Calculations on Ba2SrTi3O9 in Cmmm (at 16 GPa) with DFT (r2SCAN) yield a longest distance from Ti to its first shell of neighbours of 1.955 Å and a change in volume of -7.164 %.
With DFT (PBEsol), we obtain for Ti3Hf in Imm2, orthorhombic (uniaxially strained by -2.4% along [100]) a longest distance from Ti to its first shell of neighbours of 3.011 Å and a mean transverse strain of 0.752 %.
With DFT (PBEsol), we obtain for Ir3TiO8 in Cmmm, orthorhombic (uniaxially strained by +1% along [001]) a longest distance from Ti to its first shell of neighbours of 1.964 Å and a mean transverse strain of -0.390 %.
With DFT (PBEsol), we obtain for Ti2SiGe in Pmmm, orthorhombic (10 GPa) a longest distance from Ti to its first shell of neighbours of 2.798 Å and a change in volume of -6.544 %.